Simulation summary

## InMg2Rh4Zr [No. 123]
rVV10 results
heat of formation: -0.69 eV atom⁻¹

## AgAl7Ca2 [No. 99]
BLYP results
heat of formation: -0.41 eV atom⁻¹

## AlAsO4 [Cmmm]
DFT-LDA results
heat of formation: -2.38 eV atom⁻¹
measured: AlAsO4 (P3121): formation enthalpy = -1431.1 kJ/mol (298.15 K)

## TiPt2Se4Te2 [P-3m1]
DFT (PBEsol) results
remark: doubtful: it includes the strain energy of another functional's geometry
heat of formation: -0.56 eV atom⁻¹

## BaCu2P4 [No. 70]
r2SCAN meta-GGA results
heat of formation: -0.37 eV atom⁻¹

## BaGa3La2 [No. 123]
r2SCAN meta-GGA results
heat of formation: -0.53 eV atom⁻¹

## Al3AsSb2 [No. 25]
AM05 results
remark: doubtful: it includes the strain energy of another functional's geometry
heat of formation: -0.16 eV atom⁻¹

## Ag3CuV6 [No. 38]
PET-OMat-S (machine-learned potential) results
heat of formation: 0.15 eV atom⁻¹

## KCa2TaO5 [Immm]
HSE06 hybrid DFT results
heat of formation: -2.86 eV atom⁻¹

## NbRh2Zn [No. 139]
DFT (PBEsol) results
heat of formation: -0.53 eV atom⁻¹

## SiZnZr2 [No. 123]
optB88-vdW results
remark: doubtful: it includes the strain energy of another functional's geometry
heat of formation: -0.35 eV atom⁻¹

## ordered Hf0.75Zr0.25Ge [No. 8]
r2SCAN meta-GGA results
heat of formation: -0.72 eV atom⁻¹